DFT results

1. AlGaAsSb (space group R3m): GGA-PBEsol compression modulus 58 GPa
2. SnGeSe2 (space group P4/mmm): DFT-LDA compression modulus 65 GPa
3. VTi2CrC4 (space group C2/m): MACE-MPA-0 (machine-learned potential) compression modulus 289 GPa
4. AlAgLi2 (space group F-43m): GGA-PBEsol compression modulus 56 GPa
5. ZnCdMg2O4 (space group R3m): SevenNet-l3i5 (machine-learned potential) compression modulus 150 GPa
6. GaIn3NAs3 (space group Pm): GGA-PBE compression modulus 61 GPa
7. CsCl-type RuGa: GGA-PBEsol compression modulus 231 GPa
8. ScAl2B5P8 (space group Cm): PET-OMAD-S (machine-learned potential) compression modulus 100 GPa
9. bcc molybdenum: r²SCAN compression modulus 272 GPa; vs measured: bulk modulus = 259.77 GPa (cubic, 298 K)
10. VSr2ScO6 (space group P4/mmm): PET-OMat-S (machine-learned potential) compression modulus 141 GPa
11. ZnScInO4 (space group R3m): GGA-PBEsol compression modulus 156 GPa
12. In2AlSb2As (space group P3m1): PET-OMat-S (machine-learned potential) compression modulus 44 GPa